compound  case  method  transverse strain in the plane [%]
ordered SnS$_{0.5}$Se$_{0.5}$  freestanding sheet, +1.6% in-plane uniaxial strain perpendicular to the shortest lattice vector  DFT-PBE  -0.615
ordered PbS$_{0.5}$Se$_{0.5}$  freestanding sheet, +1% uniaxial strain along the shortest lattice vector  DFT-PBEsol  -0.639
Sn3S4Se2  sheet, +1.5% uniaxial strain in its plane, at right angles to a shortest lattice vector  DFT-PBEsol  -0.331
TiSnSSe$_{3}$  freestanding sheet, +1% uniaxial strain along the shortest lattice vector  DFT-PBE  -0.241
MoO3  sheet, -0.5% uniaxial strain in its plane, at right angles to a shortest lattice vector  DFT-PBE  0.068
PbSn$_{3}$O$_{4}$  freestanding sheet, -1.2% uniaxial strain along the shortest lattice vector  DFT-PBEsol  1.142
ScBiSb$_{2}$Se$_{2}$Te$_{4}$  freestanding sheet, +3% uniaxial strain along the shortest lattice vector  DFT-PBE  -0.674
VHfS$_{2}$Se$_{2}$  freestanding sheet, +2% uniaxial strain along the shortest lattice vector  DFT-PBEsol  -0.389
NbW$_{2}$S$_{5}$Se  freestanding sheet, +1.5% uniaxial strain along the shortest lattice vector  DFT-PBE  -0.379
TaMoSe$_{4}$  freestanding sheet, -1% in-plane uniaxial strain perpendicular to the shortest lattice vector  DFT (r2SCAN)  0.262
HfVSe$_{4}$  freestanding sheet, +1% uniaxial strain along the shortest lattice vector  DFT-PBEsol  -0.191
ordered WS$_{1.5}$Se$_{0.5}$  freestanding sheet, +0.5% uniaxial strain along the shortest lattice vector  DFT-PBEsol  -0.100
Bi$_{3}$SbTe$_{6}$  freestanding sheet, +2.4% uniaxial strain along the shortest lattice vector  DFT-PBE  -0.616
Hf$_{2}$PtS$_{5}$Se  freestanding sheet, +1% in-plane uniaxial strain perpendicular to the shortest lattice vector  DFT-PBE  -0.138
BiSbSeTe$_{2}$  freestanding sheet, -3% uniaxial strain along the shortest lattice vector  DFT-PBEsol  0.699
Mo2SSe3  sheet, +1% uniaxial strain in its plane, at right angles to a shortest lattice vector  DFT-PBEsol  -0.209